Computed values

NbSnS4 (niobium tin sulfide) [P2/m]
functional: optB88-vdW
density of states within about 0.2 eV of the Fermi level: 0.449 states/eV per atom
shear modulus (Hill average): 23.53 GPa
Young's modulus (Hill average): 58.57 GPa

RuIr2Si6 (ruthenium iridium silicide) [I4/mmm], (1 0 0) face, t_film = 5.9 Å
functional: DFT-PBEsol
density of states within about 0.2 eV of the Fermi level: 0.521 states/eV per atom

CoNiB2 (cobalt nickel boride) [P2_1/m]
functional: DFT-PBE
density of states within about 0.2 eV of the Fermi level: 0.470 states/eV per atom

AgIn, (100) film, about 12 Å thick ({101} on the underlying tetragonal axes), with Sn for the outermost In
functional: LDA (VWN)
remark: doubtful
density of states within about 0.2 eV of the Fermi level: 0.424 states/eV per atom